| formula | symmetry | functional | remark | enthalpy of formation [eV/atom] |
|---|---|---|---|---|
| MnNbTa | Imma | WC | doubtful: it includes the strain energy of another functional's geometry | 0.02 |
| InNaS$_{2}$ | P$\bar{3}$m1 | RPA@r2SCAN | - | -1.17 |